{"formula": "[Ti(C₄H₅O₄)(OH)₃(H₂O)] dissolved in water", "case": "distorted octahedral, singlet, ligand bound by 2 carboxyl O, protonated at carboxyl O; ligand, in any protonation state: succinate", "xc": "B3LYP-D4/C-PCM with no outer waters", "Ti–O(carboxy) bond length, shortest [angstrom]": 2.116, "maximum Ti–O(carboxyl) bond distance [angstrom]": 2.196, "shortest Ti–O(hydroxo) bond distance [angstrom]": 1.827, "longest Ti–OH bond length [angstrom]": 1.838, "bond length R(Ti–OH₂) [angstrom]": 2.244}